Calculated properties

Crystal & Case & Method & Remark & Minimum segregation energy over all sites, relative to a substitutional site in bulk WSi2 (negative if bound) [eV] \\
\hline
C substituting for Si at the (112)[1-10] symmetric tilt grain boundary in C11b WSi2 & one solute atom per 0.82 nm² & DFT-PBEsol & not checked against measurements; the solute relaxes over 1 Å off that site & -3.00 \\